Computed values

SrMgAuSiGe (space group #20) was studied in BLYP (remark: doubtful: it includes the strain energy of another functional's geometry), where its SrMgAuSi2–SrMgAuGe2 mixing energy (I-4m2 endmembers as reference) equals -0.650 meV per atom.